- Rb3ZrF7 [P4/mbm]: r2SCAN formation energy from the elements -3.51 eV/atom
- Li5Al3Si2P2 [No. 115]: HSE06 formation energy from the elements -0.52 eV/atom
- LiCd2BrCl4 [No. 160]: HSE06+D3 formation energy from the elements -1.40 eV/atom
- Zr2SiAsTe2 [No. 115]: r²SCAN+rVV10 formation energy from the elements -0.98 eV/atom